{"compound": "ordered Ga0.5Al0.5Sb", "space_group": "R3m, no. 160", "method": "r²SCAN+rVV10 and r²SCAN", "average longitudinal optical (LO) phonon energy [meV]": 33}
{"compound": "Y2InSbO7", "space_group": "Imma, no. 74", "method": "r2SCAN", "average longitudinal optical (LO) phonon energy [meV]": 60}